Computed values

According to rSCAN, Mo4NiGaC2 (P-6m2) has a heat of formation of -0.04 eV per atom. According to PBEsol, MoRu8 (I4/mmm) has a heat of formation of 0.10 eV per atom. According to r2SCAN, Ag2SbGaSe4 (Ama2) has a heat of formation of -0.26 eV per atom. At the r2SCAN level, CsKNaP (P-3m1) shows a heat of formation of -0.39 eV per atom. According to HSE06, Sr3Ga2O6 (R-3c) has a heat of formation of -2.39 eV per atom. According to r2SCAN, MgSbF5 (Immm) has a heat of formation of -2.94 eV per atom. At the RPA@PBEsol level, CaMnP2V (I-4m2) (remark: doubtful: it includes the strain energy of another functional's geometry) shows a heat of formation of -0.80 eV per atom. According to LDA, AgPt5 (P-62m) (remark: doubtful: it includes the strain energy of another functional's geometry) has a heat of formation of 0.09 eV per atom.